First-principles data

r2SCAN+D3(BJ) predicts that YZnPO (space group R-3m, rhombohedral) has a formation energy per atom of -2.12 eV per atom.
As measured, MoO3 (orthorhombic MoO3 type, Pnma) has a formation enthalpy of -180.3 kcal/mol (298 K). DFT (PBEsol) predicts that monoclinic beta-MoO3 (remark: doubtful) has a formation energy per atom of -1.98 eV per atom.
WC predicts that ScGa2AlN4 (space group Amm2, orthorhombic) has a formation energy per atom of -0.97 eV per atom.
MACE-MPA-0 (machine-learned potential) predicts that CuAu2Zn (space group I-4m2, tetragonal) has a formation energy per atom of -0.13 eV per atom.
DFT (PBEsol) gives Cd4Al (space group Immm, orthorhombic) a formation energy per atom of 0.07 eV per atom.
optB88-vdW gives IrPd2Al4 (space group Cmmm, orthorhombic) a formation energy per atom of -0.82 eV per atom.
DFT (LDA) gives Cu10SnGe (space group C2/m, monoclinic) (remark: doubtful: it includes the strain energy of another functional's geometry) a formation energy per atom of 0.02 eV per atom.
hybrid DFT (HSE06) gives In3GaAsSb3 (space group R3m) a formation energy per atom of -0.24 eV per atom.
r2SCAN+SOC predicts that eta-Ti3N2 has a formation energy per atom of -1.68 eV per atom.
hybrid DFT (HSE06) predicts that MgSnAsSb (space group R3m, rhombohedral) (remark: doubtful: it includes the strain energy of another functional's geometry) has a formation energy per atom of -0.30 eV per atom.
LAK predicts that MoRu3Cu2 (space group P4/mmm, tetragonal) (remark: doubtful: it includes the strain energy of another functional's geometry) has a formation energy per atom of 0.32 eV per atom.
WC gives Sr4CaS5 (space group I4/mmm, tetragonal) a formation energy per atom of -2.36 eV per atom.
vdW-DF3-opt1 gives CaPtAl (space group P-62m, hexagonal) a formation energy per atom of -0.96 eV per atom.
DFT (r2SCAN) predicts that MgHgSe2 (space group R-3m) has a formation energy per atom of -0.78 eV per atom.
rVV10 predicts that TeSePtS6 (space group Cm, monoclinic) has a formation energy per atom of -0.10 eV per atom.
hybrid DFT (HSE06) predicts that Ca2SeTe (space group P-6m2, hexagonal) (remark: doubtful: it includes the strain energy of another functional's geometry) has a formation energy per atom of -1.85 eV per atom.
r2SCAN+D3(BJ)-ATM predicts that BeZn4S3Se2 (space group R3m, rhombohedral) (remark: doubtful: it includes the strain energy of another functional's geometry) has a formation energy per atom of -0.94 eV per atom.
DFT (r2SCAN) gives InGa3N4 (space group R3m, rhombohedral) a formation energy per atom of -0.44 eV per atom.
DFT (PBEsol) predicts that CsMg4Bi3 (space group P4/mmm, tetragonal) has a formation energy per atom of -0.38 eV per atom.
DFT (LDA) gives SrAl (space group Cmcm, orthorhombic) a formation energy per atom of -0.17 eV per atom.
r2SCAN+D3(BJ) predicts that Tl4AsBi3 (space group P-43m) (remark: doubtful: it includes the strain energy of another functional's geometry) has a formation energy per atom of 0.19 eV per atom.
rSCAN predicts that Sr2CdCu (space group R3m, rhombohedral) (remark: doubtful: it includes the strain energy of another functional's geometry) has a formation energy per atom of -0.14 eV per atom.
AM05 predicts that KSe (space group P63/mmc, hexagonal) has a formation energy per atom of -0.91 eV per atom.
DFT (PBEsol) predicts that AuBiOSe (space group Cmme, orthorhombic) has a formation energy per atom of -0.63 eV per atom.